Task: estimate the PET-OMat-S (machine-learned potential) result for Fe3AlB in Pm-3m.
Answer: energy of formation -0.15 eV per atom